Crystal & Space group & System & Method & Result \\
\hline
orthorhombic Pt$_5$NiGe$_4$ & Amm2, no. 38 & (010) facet, film thickness 5.2 Å & r²SCAN & ⟨d$_{NN}$⟩ 2.445 angstrom; film thickness measured between the outermost atomic centers 3.412 angstrom; minimum distance between any two atoms 2.359 angstrom \\
tetragonal HfZrSi$_2$ & P4/mmm, no. 123 & (110) facet, film thickness 8.0 Å & r²SCAN & ⟨d$_{NN}$⟩ 2.645 angstrom; film thickness measured between the outermost atomic centers 5.711 angstrom; minimum distance between any two atoms 2.583 angstrom \\
InAl4P3Sb2 & R3m & (11-20) surface, 6.2 Å film & HSE06 & ⟨d$_{NN}$⟩ 2.422 angstrom; film thickness measured between the outermost atomic centers 4.957 angstrom; minimum distance between any two atoms 2.310 angstrom \\
tetragonal TiRh$_5$Ga$_4$ & P4/mmm, no. 123 & (101) facet, film thickness 11.5 Å & r²SCAN & ⟨d$_{NN}$⟩ 2.529 angstrom; film thickness measured between the outermost atomic centers 10.85 angstrom; minimum distance between any two atoms 2.425 angstrom \\
orthorhombic WGe$_2$ & Pnma, no. 62 & (100) facet, film thickness 12.7 Å & r²SCAN & ⟨d$_{NN}$⟩ 2.586 angstrom; film thickness measured between the outermost atomic centers 11.70 angstrom; minimum distance between any two atoms 2.530 angstrom \\
PtCu$_4$ & - & (001)-cut slab, about 7 Å thick, with cobalt in place of the outermost copper & PBEsol & ⟨d$_{NN}$⟩ 2.419 angstrom; distance between the outermost atomic planes 5.508 angstrom; distance from a substituted site to the nearest host atom in the film 2.472 angstrom \\
Zr6InC & R-3 & (11-20) surface, 12.8 Å film & r²SCAN & ⟨d$_{NN}$⟩ 2.347 angstrom; film thickness measured between the outermost atomic centers 11.79 angstrom; minimum distance between any two atoms 2.127 angstrom \\
TiMoC & I41md & (110) surface, 4.5 Å film & r²SCAN & ⟨d$_{NN}$⟩ 2.042 angstrom; film thickness measured between the outermost atomic centers 2.913 angstrom; minimum distance between any two atoms 2.017 angstrom \\
tetragonal LuAu$_4$ & I4/m, no. 87 & (110) facet, film thickness 14.1 Å & r²SCAN & ⟨d$_{NN}$⟩ 2.899 angstrom; film thickness measured between the outermost atomic centers 13.07 angstrom; minimum distance between any two atoms 2.860 angstrom \\
HfAuAg & - & (110)-cut slab, about 8 Å thick, with copper in place of the outermost silver & PBEsol & ⟨d$_{NN}$⟩ 2.788 angstrom; distance between the outermost atomic planes 4.894 angstrom; distance from a substituted site to the nearest host atom in the film 2.699 angstrom \\
monoclinic ScGa$_2$AlO$_6$ & C2/c, no. 15 & (001) facet, film thickness 5.2 Å & HSE06 & ⟨d$_{NN}$⟩ 1.823 angstrom; film thickness measured between the outermost atomic centers 4.844 angstrom; minimum distance between any two atoms 1.786 angstrom \\
monoclinic Co$_3$CuAl$_4$ & P2/m, no. 10 & (110) facet, film thickness 11.5 Å & r²SCAN & ⟨d$_{NN}$⟩ 2.388 angstrom; film thickness measured between the outermost atomic centers 10.69 angstrom; minimum distance between any two atoms 2.267 angstrom \\